Calculated properties

4H-SiC [P63mc], -3.6% biaxial strain in the (0001) plane
functional: PBEsol on HSE06 bands + spin-orbit coupling
remark: doubtful
electron mobility at room temperature averaged over directions in the strained plane: 1240 cm2/V·s
experiment: SiC (4H, P63mc): electron mobility = 1000 cm²/(V s) (298 K, undoped)